Task: estimate the r²SCAN+rVV10 result for PbZrO$_{3}$(001) (Pbam) covered by Al(110) (Fm$\bar{3}$m).
Answer: minimum interfacial distance 1.86 Å and interface dipole (ID) 1.87 eV

Task: estimate the r²SCAN+rVV10 result for AlF$_{3}$(0001) (R$\bar{3}$c) covered by CuAl$_{2}$(110) (I4/mcm).
Answer: minimum interfacial distance 1.88 Å and interface dipole (ID) -1.25 eV

Task: estimate the r²SCAN+rVV10 result for Pnnm Zr2Se(100) on Fd-3m La2Hf2O7(110).
Answer: minimum interfacial distance 2.03 Å and interface dipole (ID) 1.30 eV

Q: What does r²SCAN+rVV10 give for YNbO$_{4}$(010) (C2/c) covered by Pt$_{2}$B(0001) (P6$_{3}$/mmc)?
A: The minimum interfacial distance is 2.19 Å and the interface dipole (ID) is 1.01 eV.